cesium hydrosulfide (CsSH) [I4/m], (110) surface plane, H termination above Cs2S2, from the bulk band edges
functional: r2SCAN+rVV10
ionization potential (IP): 4.54 eV

MoSeS [P-3m1], S vacancy, in the growth that favours it most
functional: r2SCAN+rVV10 with HSE06 band edges
defect formation energy with EF halfway between the VBM and CBM: 1.80 eV

BaGeSi3O9 [P-6c2], H_i defect, in the growth limit that most favours this defect
functional: r2SCAN with HSE06 band edges
formation energy at the VBM for charge state +1: -1.78 eV
formation energy at the VBM for charge state 0: 3.32 eV
formation energy at the VBM for charge state -1: 6.74 eV

Ba2Y(CO3)2F3 [Pbcn], Dy on Y's site, in the growth that favours it most
functional: r2SCAN with HSE06 band edges
defect formation energy with EF halfway between the VBM and CBM: -0.10 eV